DFT results

Co₃VY (Pmmn) by DFT-r2SCAN => density 6.86 g/cm³, energy above competing phases 62 meV/atom, cohesive energy 4.68 eV/atom, states at Fermi level 0.64 per eV per atom